Hf4Zr4C4N (C2/m) | r²SCAN | ΔE$_{mix}$ vs. R$\bar{3}$m Hf$_8$C$_4$N and R$\bar{3}$m Zr$_8$C$_4$N: -0.946 meV per atom